Simulation summary

Crystal, Symmetry, System, Method, Remark, Result
near-interface Ga_Si in the SiO2/Si3N4 system, -, "1.1 Å from interface 2 in a-SiO2, coordinated by 1 N and 3 O", r2SCAN, one site in one model; shallow levels aren't counted, charge state stable throughout the band gap of amorphous Si3N4 -1 e
MoF6* + H* ⟶ MoF5* + HF* over the Si-terminated tetragonal-phase MoSi2(112) slab precovered with 7.3 H atoms per nm², -, supercell area of 1.24 nm², rev-vdW-DF2, "this method missed its lab check on clean surfaces' barriers; the layer rearranges into a higher form than its reference, and a lower one may exist; a ligand has nearly left the adsorbed molecule; a lower path, on which other bonds change too, may exist", ΔE‡ from the separately adsorbed reactants 2.62 eV
C, Fd-3m, "S_{C}-S_{C}, minimum-energy configuration at every charge state", r2SCAN, -, E(2+/+) - E_VBM 2.14 eV; pressure coefficient of ε(+2/+1) − EV -13 meV/GPa; pressure derivative of the (+2/+1) level depth below the conduction-band minimum 18 meV/GPa
bilayer of α-In2Se3-type In2S3 (fourfold side down) on α-In2Se3-type In2S3 (fourfold side up) midway between AcBbA BcCaB and AcBbA CaAbC stacking, -, "compressed along the stacking direction at 1 GPa, stacking written bottom first, anions in caps", HSE06-D3(BJ) on r²SCAN+rVV10 geometries, "not checked against measurements; a layer's own planes slip at some shifts, so it may keep its form only by symmetry; sensitive to the layer spacing, which this method didn't relax", energy (enthalpy) relative to AcBbA BcCaB stacking 38.55 meV per unit cell
gas-phase dissociative ionization e⁻ + SiCl3(NEtMe) → SiCl2(NEtMe) + Cl⁺ + 2 e⁻, -, -, CCSD(T)//ωB97X-D3(BJ), not checked against measurements, reaction threshold energy from thermochemistry at 0 K 17.64 eV
amorphous In-Ga-Zn oxide (In:Ga:Zn = 3:2:1), -, "In atom (bonded to 5 O at 2.06 to 2.21 Å), defect-free, quenched sample 6", LAK on r²SCAN geometries, "such values missed their lab check, which had only other elements; a learned potential made the glass", ¹¹⁵In quadrupolar coupling constant C_Q -222 MHz
reaction Ru(cymene)(tmm)* → Ru(tmm)* + cymene* on Ru(0001) precovered with 10.1 H per nm², -, "1.59 nm² cell, cymene: p-cymene, tmm: trimethylenemethane", harmonic transition-state theory on optB88-vdW//rev-vdW-DF2, "the same calculation in rev-vdW-DF2 missed its lab check on clean surfaces' barriers; the search may have missed a lower arrangement of the layer; DFT didn't follow the whole path; may be too fast, as any rise to the separated fragments isn't counted", log₁₀ of the forward rate constant kf (s⁻¹) at 200 °C 2.6; log₁₀ of the forward rate constant kf (s⁻¹) at 300 °C 4.4; log₁₀ of the forward rate constant kf (s⁻¹) at 400 °C 5.7
Nb2N, P-31m, "vacancy-mediated chromium diffusion, Nb-site substitutional–vacancy pair, vacancy also on the Nb site", PBEsol on r²SCAN geometries, not checked against measurements; activation energies built on it missed their lab check, "migration barrier within the (001) plane 3.17 eV; upper limit on the migration energy for diffusion in all three dimensions 3.28 eV; highest transition-state energy among the impurity hops, referenced to the ground-state impurity–vacancy complex 3.17 eV"
sapphire (Al2O3), -, "C_{Al}-Si_{Al}, charge -1, spin 1/2, about C1 symmetry, nucleus: Al with 6 O at 1.81 to 2.07 Å, 2.82 Å from the atom with the most spin", r²SCAN on HSE06 geometries, the isotropic part lacks core polarization, ²⁷Al isotropic hyperfine coupling constant 21.0 MHz; b(²⁷Al) = (A∥ − A_iso)/2 1.71 MHz
adsorbate-free MgO(100), -, "reaction NH3 → NH2* + H* (dissociative adsorption), 1.41 nm² supercell", ωB97M-V//r²SCAN+rVV10, r2SCAN+rVV10 missed its lab check on barriers; the products lie above the transition state; the saddle covers only part of the step; the saddle may be that of another motion, Ea (relative to the path's starting point) 0.03 eV; transition-state energy relative to the separated reactants -0.27 eV
CH3C(O)OOH + GeF2(OH)(GeH3) → CH3COOH + GeF2(OH)(OGeH3) (in water), -, "undissociated species, c = 1 mol/L, pure H2O as implicit solvent only", ωB97M-V/C-PCM//B3LYP-D4, checked against only a few measurements, ΔG of reaction (25 °C) -345.6 kJ/mol
zinc blende GaP, -, "Te_{P}-V_{Ga}, minimum-energy configuration at every charge state", HSE06, not checked against measurements, "min eig(Pij), elastic dipole tensor, q = -1, EF − E_VBM = 0 (positive for expansion) -2.9 eV; elastic dipole tensor, middle principal component, q = -1, EF at VBM, positive if the defect expands the lattice 1.0 eV; largest eigenvalue of the defect force-dipole tensor at charge -1, with the Fermi level at the valence band edge (positive when the defect expands the lattice) 3.6 eV"
amorphous indium gallium oxide with an atomic In:Ga ratio of 1:5, -, "Ga atom (bonded to 4 O; 3.23 Å from the defect) at an O vacancy holding one H (charge -1; as H on metal; the missing O was bonded to 1 In and 2 Ga; nearest metals Ga at 1.4 Å, Ga at 1.6 Å, In at 2.4 Å, Ga at 2.9 Å and Ga at 3.4 Å)", LAK on r²SCAN geometries, "such values missed their lab check; a learned potential made the glass; metals trap two of the electrons, and in HSE06 such forms are almost never as stable as charge +1", C_Q (e²qQ/h) of ⁷¹Ga -13.9 MHz
α-cristobalite SiO2(101) surface with 4.9 single silanol groups per nm², -, "band of the umbrella of CH3 bonded to Ga (2 modes per cell) at the reacting site after the step O-SiMe3* + GaMe3 → O-GaMe2* + SiMe4 (earlier: SiMe3(NMe2) binds at O-H and loses NMe2 as HNMe2), 1.6 nm² surface cell", PBEsol, such values missed their lab check in r2SCAN+rVV10; the product may have lower forms, ω_harm (intensity-weighted mean) 1177 cm^-1
"Si(111), with one Cl on each top Si atom", -, "etch step (*Si)2SiCl2 + F2(g) → (*Si)SiCl2F + *SiF (F2 breaking the Si-Si back bond; once the site has reacted with 1 Cl2), 1.15 nm² cell", r²SCAN+rVV10, not checked against measurements; an adsorbed atom starts beneath the surface; includes the strain of a crowded layer, adsorption energy before reaction (negative if bound) -0.15 eV
decomposition of HfNF3* into HfF3* and N* over Hf/N-terminated HfN(100), -, -, rev-vdW-DF2, the saddle has no imaginary mode on a rigid slab, length of the breaking Hf-N bond in the transition state 3.00 angstrom; net adsorbate charge at the transition state from Bader analysis -1.67 e; change in forward activation energy on including zero-point energy -0.04 eV
an O vacancy near the interface of Al2O3 on In-terminated InP(001), -, "0.1 Å into the amorphous Al2O3 from interface 1, the upper cation-terminated (001) face of InP against Al2O3, at a site bonded to 1 Al + 2 In", HSE06, one site in one model; a metastable level; includes a wider rearrangement of the stack; not converged with the cell's size; a lower structure may be missing; this method missed its lab check, "(+2/+1) charge transition level above the VBM of InP 0.57 eV; E_CBM(InP) − ε(+2/+1) 0.75 eV; +2/+1 trap level above the valence band edge of amorphous Al2O3 2.28 eV; EC − Et (+2/+1, a-Al2O3) 3.16 eV"
the aqueous half-reaction [AsO3(C6H5O2)]²⁻ + 2 H⁺ + 2 e⁻ ⇌ [AsO(C6H4O2)(OH)]²⁻ + H2O, -, "ligand, in any protonation state: catecholate", ωB97M-V/SMD//B3LYP-D4 with no outer waters, this method missed its lab check; the method's mean absolute error on like measurements is 0.49 V, standard-state reduction potential referenced to SHE 0.26 V
Co-for-Si substitution at the Σ5 (310)[001] STGB of fluorite NiSi2, -, solute coverage of one atom per 0.92 nm², r2SCAN, "not checked against measurements; a lower, rearranged form isn't counted; the fracture surfaces are metastable; the cut leaves faces that lie above the crystal's plain ones", "solute-induced change in the work of separation per solute atom in the Rice-Wang model, solute staying where cleavage leaves it (negative = embrittling) 0.67 eV; W_sep(segregated) − W_sep(clean), as-cleaved solute position 0.12 J/m2; as-cleaved fracture-surface segregation energy relative to substitutional solute in bulk NiSi2 (negative = attractive) 0.65 eV"
rutile-type TiO2 with 1 C substituted for Ti per 16 formula units, -, "stress-free, space group Cm, the ideal rutile cell's axes a ≤ b", r²SCAN+rVV10, not checked against measurements; undoped rutile TiO2 comes out much too soft; includes local shifts around the defects, average polar displacement of Ti along a 0.005 angstrom; mean Ti polar displacement ⟨ub⟩ 0.042 angstrom; mean polar off-centring of titanium along the c axis 0.000 angstrom
wurtzite ZnO, -, "Cu_{Zn}-Si_{Zn}, charge +1, C1 symmetry, local vibrational mode: the highest of 6, mainly a stretch of O-Si", RPBE at r²SCAN's lattice, "its lab check passed, but had no case like this", harmonic frequency ω 890 cm^-1
"Ge(100)-(2×1), with one OH and one H on each dimer, and every OH on the same side of the row", -, "reaction O-H* + MgCp2 → O-Mg(C5H5)* + CpH (first ligand exchange), 1.28 nm² cell", r²SCAN+rVV10, this method missed its lab check on barriers; a higher saddle may lie on the way, activation energy from the adsorbed state 0.41 eV; transition-state energy relative to the separated reactants -0.62 eV; activation energy of the reverse reaction starting from the adsorbed products 0.33 eV; overall kinetic barrier for reaction and desorption (largest cumulative climb between any state and a later one) 0.43 eV
Ti_5/ML-MoS2 (ML = monolayer), -, "lowest-energy isomer identified, without surface reaction", r²SCAN+rVV10, this method missed its lab check; the intact adatom is only metastable; rests on an intact structure that is metastable against reacting with the surface, "per-atom dissociation energy of the supported cluster into isolated adatoms 1.11 eV; reaction energy for cluster(N) → cluster(N−1) + isolated adatom, all adsorbed 1.41 eV"
"bare WC(0001), ending in W", -, "ordered monolayer of the amine C8H19N (R-NH2 → RNH2*, R = octyl), 5.47 molecules per square nanometre, with 2 in the computational cell", r²SCAN+rVV10 on rev-vdW-DF2 geometries, not checked against measurements, reaction energy per molecule relative to the uncoated surface and gas-phase molecules (negative = favorable) -1.64 eV; Φ_bare 5.15 eV